Calculated properties

r²SCAN+D4 predicts that Y2Cu2O2(OH)SeS (space group P-3m1, trigonal) has a cell volume per atom of 15.1 Å3/atom.
r²SCAN+rVV10 gives a KYGeO4(010) slab (space group Pnma, orthorhombic) (remark: may be polar) a specific surface energy of 1.10 J/m2.
DFT-r2SCAN predicts that HfMo6S8 (space group R-3, rhombohedral) has a formation energy of -0.90 eV/atom.
DD-RSH-CAM with spin-orbit coupling predicts that Be2GaGeSiN5 (space group C2221) has a computed DD-RSH-CAM Eg(min. direct) − Eg(fundamental) of 0.00 eV.
r²SCAN+U ΔSCF, scaled to measurement predicts that Sr2LaAlO5 (space group C2, monoclinic) has an est. first 4f-to-5d transition energy of Ce(III) in absorption of 2.73 eV.
DFT-r2SCAN predicts that MnFe2Sn3 (space group Cmmm, orthorhombic) has a cell volume per atom of 18.7 Å3/atom.
DFT-r2SCAN gives a neutral missing N atom in CaGaN (space group P4/nmm, tetragonal) a vacancy-induced change in total magnetic moment of 0.00 μB.
r²SCAN+rVV10 gives Hg3Cd2Be5Te10 (space group Pna2_1, orthorhombic) a cell volume per atom of 27.7 Å3/atom.
DFT-r2SCAN predicts that Pb5Hf4ZrO15 (space group R-3, rhombohedral) has a magnetic moment per atom of 0.00 μB/atom.
DFT-r2SCAN predicts that LuZrN2 (space group R-3m) has a K0 of 227 GPa.
the study of adsorption in BEEF-vdW (on RPBE's structures) gives a Nb7O8(010) slab (space group Cmmm, orthorhombic) (slab: large) a BEEF-vdW error estimate for E_ads(H) of 0.18 eV.
DFT-HSE06 predicts that Ca3Ga4O9 (space group Cmm2, orthorhombic) has a computed band gap of 4.44 eV.
DFT-r2SCAN predicts that SrZn3Al2 (space group Cmmm, orthorhombic) has a formation energy of -0.25 eV/atom.
DFT-HSE06 predicts that Bi2Al8O15 (space group C2/c, monoclinic) has a computed band gap of 3.45 eV.
DFT-r2SCAN predicts that BiRh2Te3 (space group P21/m) has a modulus of rigidity of 33 GPa and a modulus of elasticity of 86 GPa.
DFT-r2SCAN gives CuCr2As2S4 (space group P3m1) a highest magnetic moment on any atom of 2.75 μB, a magnetization of 0.00 T, an absolute DOS spin polarization at EF of 0.00 % and an energetic preference for ferromagnetism over the lowest-lying alternative ordering of -6 meV per magnetic atom.